Computed values

Within GGA-PBEsol, BaSrRu2O6 in Amm2 (+1% uniaxial strain along [001]) is found to have a longest distance from Ru to its first shell of neighbours of 2.046 Å and a mean transverse strain of -0.244 %.
marcasite-type RuSb2 in Pnnm (+1.5% biaxial strain in the (100) plane) was studied in GGA-PBEsol, where its longest distance from Ru to its first shell of neighbours equals 2.655 Å and its strain normal to the (100) plane equals -1.061 %.
Within GGA-PBE, RuNiSnSi in Pmn21 (+1.6% biaxial strain in the (100) plane) is found to have a longest distance from Ru to its first shell of neighbours of 2.413 Å and a strain normal to the (100) plane of -2.057 %.
Within GGA-PBEsol, OsRuB4 in Pmm2 (+2% biaxial strain in the (001) plane) is found to have a longest distance from Ru to its first shell of neighbours of 2.267 Å and a strain normal to the (001) plane of -0.783 %.
Within GGA-PBEsol, marcasite-type ruthenium diarsenide in Pnnm (at 16 GPa) is found to have a longest distance from Ru to its first shell of neighbours of 2.416 Å and a change in volume of -7.614 %.
WRu3O8 in Pmmm (+1% biaxial strain in the (001) plane) was studied in r²SCAN, where its longest distance from Ru to its first shell of neighbours equals 2.044 Å and its strain normal to the (001) plane equals -0.518 %.
Within GGA-PBE, TiRu2IrO8 in P2/m (-0.8% uniaxial strain along [100]) is found to have a longest distance from Ru to its first shell of neighbours of 1.999 Å and a mean transverse strain of 0.318 %.
Ru5Cu2Al3 in P2/m (at 20 GPa) was studied in GGA-PBEsol, where its longest distance from Ru to its first shell of neighbours equals 2.904 Å and its change in volume equals -7.151 %.
RuCoNi in C2/m (+3% uniaxial strain along [010]) was studied in r²SCAN, where its longest distance from Ru to its first shell of neighbours equals 2.748 Å.
Within GGA-PBE, Ru2GeSi in P21 (+0.8% uniaxial strain along [010]) is found to have a longest distance from Ru to its first shell of neighbours of 2.986 Å and a mean transverse strain of -0.287 %.
RuNiGe2 in P21 (+1.5% biaxial strain in the (010) plane) was studied in GGA-PBE, where its longest distance from Ru to its first shell of neighbours equals 3.040 Å and its strain normal to the (010) plane equals -1.532 %.
Zr3WRu2Si3 in Amm2 (-1.5% biaxial strain in the (001) plane) was studied in GGA-PBE, where its longest distance from Ru to its first shell of neighbours equals 3.066 Å and its strain normal to the (001) plane equals 1.161 %.
RuNi3Si8 in Cmmm (-0.5% biaxial strain in the (001) plane) was studied in GGA-PBEsol, where its longest distance from Ru to its first shell of neighbours equals 2.390 Å and its strain normal to the (001) plane equals 0.490 %.
Zr4RuPt3Si4 in Pm (+1% uniaxial strain along [010]) was studied in GGA-PBE, where its longest distance from Ru to its first shell of neighbours equals 2.484 Å and its mean transverse strain equals -0.313 %.
SrPbRu2O6 in Amm2 (+2.4% biaxial strain in the (001) plane) was studied in GGA-PBEsol, where its longest distance from Ru to its first shell of neighbours equals 2.060 Å and its strain normal to the (001) plane equals -2.433 %.
Within GGA-PBEsol, Ba2LaRuO6 in P-1 (+1% uniaxial strain along [100]) is found to have a longest distance from Ru to its first shell of neighbours of 1.955 Å and a mean transverse strain of -0.454 %.
RuNbO4 in Cmmm (+2.4% biaxial strain in the (001) plane) was studied in GGA-PBE, where its longest distance from Ru to its first shell of neighbours equals 2.085 Å and its strain normal to the (001) plane equals -2.000 %.
Within GGA-PBEsol, RuVO4 in P21/c (+1% biaxial strain in the (001) plane) is found to have a longest distance from Ru to its first shell of neighbours of 2.006 Å and a strain normal to the (001) plane of -0.893 %.
Within r²SCAN, Ru3Cu2NiAl6 in Cmmm is found to have a longest distance from Ru to its first shell of neighbours of 3.033 Å.
RuRh in C2 (at 12 GPa) was studied in r²SCAN, where its longest distance from Ru to its first shell of neighbours equals 2.679 Å and its change in volume equals -3.457 %.
Within r²SCAN, SrRuO3 in Pnma (-2.4% biaxial strain in the (100) plane) is found to have a longest distance from Ru to its first shell of neighbours of 2.006 Å and a strain normal to the (100) plane of 3.360 %.
Ru2Si in Pnma (+1% biaxial strain in the (100) plane) was studied in r²SCAN, where its longest distance from Ru to its first shell of neighbours equals 2.899 Å and its strain normal to the (100) plane equals -0.943 %.
Within r²SCAN, RuIrO4 in Cmmm (-0.75% biaxial strain in the (100) plane) is found to have a longest distance from Ru to its first shell of neighbours of 1.973 Å and a strain normal to the (100) plane of 0.427 %.
RuCoNi2Al5 in Pmm2 (at 8 GPa) was studied in GGA-PBEsol, where its longest distance from Ru to its first shell of neighbours equals 2.834 Å and its change in volume equals -5.359 %.